DFT results

Q: What does PBEsol0 give for double perovskite NbScBa2O6?
A: The calculated band gap is 5.0 eV.

Q: What does DFT-PBE give for MgLi2Sb2O7 (I4/mmm) (remark: doubtful)?
A: The hole mass (harmonic mean over directions) is 2.148 m_e.

Task: estimate the PET-MAD-S 1.6 (machine-learned potential) result for MoNbTaSi6 (P2).
Answer: lowest optical phonon at the zone centre (negative if imaginary) 154.8 cm⁻¹

Q: What does PBE+U give for GeSnO3 (Amm2)?
A: The hole mass (harmonic mean over directions) is 1.971 m_e.

Q: What does DFT-PBEsol give for fluorite-type mercury(II) fluoride?
A: The density is 9.289 g/cm³, the mean distance to the nearest neighbour is 2.402 Å, the lattice constant a is 5.546 Å and the mean distance from the Hg site to its 8 nearest neighbours is 2.402 Å.
As measured, it has a = 5.54 Å (fluorite type).

Q: What does DFT-PBE give for thortveitite-type indium germanate?
A: The mean electron mass is 0.22 electron masses.

Q: What does WC give for Zn2AgCo (P4/mmm) ((001)-plane biaxial strain: -1%)?
A: The mean Fermi velocity is 4.486 10⁵ m/s.

Q: What does DFT-PBEsol give for AlRuTaTi (P4mm) (remark: without LO-TO splitting)?
A: The top optical phonon is 291 cm⁻¹.